Computed values

Formula	Functional	Remark	Result
amorphous Ge38S38Te24	r2SCAN+rVV10	a learned potential made the glass	mean Z*_Ge 2.35 e; mean Z*_S -1.80 e; mean Z*_Te -0.84 e
amorphous silicon aluminum oxide (Al/(Si+Al) = 0.37)	r2SCAN+rVV10	a learned potential made the glass	mean Z*_Al 2.65 e; mean Z*_O -1.64 e; mean Z*_Si 3.16 e
amorphous AlCaSiON (24.5 at.% Al, 13.6 at.% Ca, 7.3 at.% Si, 33.8 at.% O and 20.7 at.% N)	r2SCAN+rVV10	a learned potential made the glass	mean Z*_Al 2.51 e; mean Z*_Ca 2.37 e; mean Z*_N -2.29 e; mean Z*_O -2.00 e; mean Z*_Si 2.95 e
amorphous Zn65Ge25Ga10 oxide	r2SCAN+rVV10	a learned potential made the glass	mean Z*_Ga 2.90 e; mean Z*_Ge 3.33 e; mean Z*_O -1.92 e; mean Z*_Zn 2.13 e
amorphous Si81N12O7 at 2.475 g/cm³	r2SCAN+rVV10	a learned potential made the glass	mean Z*_N -3.45 e; mean Z*_O -2.55 e; mean Z*_Si 0.73 e
amorphous indium tin tungsten magnesium oxide (Sn/(In+Sn+W+Mg) = 0.19, W/(In+Sn+W+Mg) = 0.07, Mg/(In+Sn+W+Mg) = 0.05)	r2SCAN+rVV10	a learned potential made the glass	mean Z*_In 3.31 e; mean Z*_Mg 2.14 e; mean Z*_O -2.11 e; mean Z*_Sn 3.95 e; mean Z*_W 5.64 e
amorphous Ge28In18Se54	r2SCAN+rVV10	a learned potential made the glass	mean Z*_Ge 2.07 e; mean Z*_In 3.14 e; mean Z*_Se -2.15 e
amorphous ITZO (Zn:Sn:In = 73:22:5)	r2SCAN+rVV10	a learned potential made the glass	mean Z*_In 3.18 e; mean Z*_O -2.07 e; mean Z*_Sn 3.92 e; mean Z*_Zn 2.13 e
amorphous tantalum niobium zirconium oxide (Nb/(Ta+Nb+Zr) = 0.33, Zr/(Ta+Nb+Zr) = 0.07)	r2SCAN+rVV10	a learned potential made the glass	mean Z*_Nb 6.03 e; mean Z*_O -2.51 e; mean Z*_Ta 6.25 e; mean Z*_Zr 5.62 e
amorphous titanium tantalum lutetium oxide (Ta/(Ti+Ta+Lu) = 0.21, Lu/(Ti+Ta+Lu) = 0.07)	r2SCAN+rVV10	a learned potential made the glass	mean Z*_Lu 4.06 e; mean Z*_O -2.63 e; mean Z*_Ta 6.56 e; mean Z*_Ti 5.18 e
amorphous ZTO (Zn:Sn = 65:35)	r2SCAN+rVV10	a learned potential made the glass	mean Z*_O -2.07 e; mean Z*_Sn 3.98 e; mean Z*_Zn 2.17 e
amorphous silicon magnesium oxide (Mg/(Si+Mg) = 0.36)	r2SCAN+rVV10	a learned potential made the glass	mean Z*_Mg 2.03 e; mean Z*_O -1.66 e; mean Z*_Si 3.11 e